Formula & Space group & Case & Method & Result \\
\hline
CoGaAl$_2$ & Cmcm & (010)-plane biaxial strain: -3% & DFT (r2SCAN) & a-axis lattice constant 2.938 Å; unit-cell parameter b 9.380 Å; c lattice constant 7.710 Å; crystal density 5.709 g/cc; average nearest-neighbor distance ⟨d$_{NN}$⟩ 2.420 Å; shortest bond length from Al to its first coordination sphere 2.397 Å \\
Pb$_2$Cr$_3$As$_2$O$_2$ & I$\bar{4}$m2 & - & DFT (LDA) & net spin moment 0.38 Bohr magnetons per atom \\